Calculated properties

## niccolite (NiAs), input structure in space group P63/mmc
PBE results
remark: doubtful
average Fermi velocity: 5.320 10⁵ m/s